Simulation summary

Compound; Space group; System; Functional; Calculated E_g [eV]
(0001) intermetallic PtNi2Sn4 surface; R-3m, no. 166; 8.9 Å film; HISS; 0.00